First-principles data

compound & space group & method & result \\
\hline
tetragonal Sr2ZrPt4Ga3 & P-4m2 & r²SCAN & ħω_p (intraband, unscreened) 3.06 eV; minimum principal-axis bare plasma energy ħω_p,min 1.55 eV; lowest plasmon energy 13.21 eV; −Re(ε)/Im(ε) at a wavelength of 633 nm 0.45; solar absorptance αs (opaque) 43 %; luminous transmittance of a 10 nm thick film 35 % \\
orthorhombic TbPtGe2 & Immm & r²SCAN & ħω_p (intraband, unscreened) 3.49 eV; minimum principal-axis bare plasma energy ħω_p,min 2.48 eV; lowest plasmon energy 16.67 eV; solar absorptance αs (opaque) 49 %; luminous transmittance of a 10 nm thick film 25 %; bandwidth of hyperbolic dispersion 0.00 eV \\
orthorhombic BaScZn10 & Pmmm & r²SCAN & ħω_p (intraband, unscreened) 4.32 eV; minimum principal-axis bare plasma energy ħω_p,min 3.31 eV; lowest plasmon energy 11.35 eV; −Re(ε)/Im(ε) at a wavelength of 633 nm 0.08; solar absorptance αs (opaque) 37 %; luminous transmittance of a 10 nm thick film 16 % \\
monoclinic ZnGa4Al2 & P21/m & r²SCAN & ħω_p (intraband, unscreened) 6.92 eV; minimum principal-axis bare plasma energy ħω_p,min 5.48 eV; lowest plasmon energy 14.04 eV; −Re(ε)/Im(ε) at a wavelength of 633 nm 1.5; solar absorptance αs (opaque) 14 %; luminous transmittance of a 10 nm thick film 8 % \\
tetragonal TaB2 & I41/amd & r²SCAN & ħω_p (intraband, unscreened) 8.92 eV; minimum principal-axis bare plasma energy ħω_p,min 8.48 eV; −Re(ε)/Im(ε) at a wavelength of 633 nm 1.3; solar absorptance αs (opaque) 20 %; luminous transmittance of a 10 nm thick film 23 %; bandwidth of hyperbolic dispersion 0.00 eV \\
orthorhombic ZrNiZn2 & Cmcm & r²SCAN & ħω_p (intraband, unscreened) 3.99 eV; minimum principal-axis bare plasma energy ħω_p,min 3.80 eV; lowest plasmon energy 14.67 eV; −Re(ε)/Im(ε) at a wavelength of 633 nm 0.03; solar absorptance αs (opaque) 40 %; luminous transmittance of a 10 nm thick film 20 % \\
tetragonal LaAuIn3 & I4mm & r²SCAN & ħω_p (intraband, unscreened) 3.79 eV; minimum principal-axis bare plasma energy ħω_p,min 2.53 eV; lowest plasmon energy 11.49 eV; −Re(ε)/Im(ε) at a wavelength of 633 nm 0.13; solar absorptance αs (opaque) 39 %; luminous transmittance of a 10 nm thick film 19 % \\
monoclinic NiCu5 & C2/m & r²SCAN & ħω_p (intraband, unscreened) 6.93 eV; minimum principal-axis bare plasma energy ħω_p,min 6.88 eV; lowest plasmon energy 10.55 eV; −Re(ε)/Im(ε) at a wavelength of 633 nm 0.73; solar absorptance αs (opaque) 29 %; luminous transmittance of a 10 nm thick film 28 % \\